First-principles data

Ti6Hg2C5 [P63/mmc]; r2SCAN+rVV10; ΔEf: -0.8 eV per atom
Os2VGa [Fm-3m]; r²SCAN; ΔEf: -0.3 eV per atom
Ba3Si4Se [I4/mcm]; r²SCAN; ΔEf: -0.9 eV per atom
Mg6CdO7 [R-3m]; r²SCAN; ΔEf: -2.7 eV per atom
AlHfTe2 [P-3m1]; r²SCAN; ΔEf: -0.4 eV per atom
KHf4Nb2N9 [C2]; r²SCAN; ΔEf: -1.5 eV per atom
Ti8Ru13Ge7 [P4/nmm]; r²SCAN; ΔEf: -0.7 eV per atom
Ti3W2B4C4 [R-3m]; GGA-PBEsol; ΔEf: -0.5 eV per atom
La8Ti7IrNb8O47F [P1]; r2SCANh; ΔEf: -3.3 eV per atom
InAl2P3 [Cc]; r²SCAN; ΔEf: -0.6 eV per atom
CaMg2Pt [Pnma]; r²SCAN; ΔEf: -0.7 eV per atom
Li16Zn8Al16Se37S2 [P1]; r2SCAN+rVV10; ΔEf: -1.1 eV per atom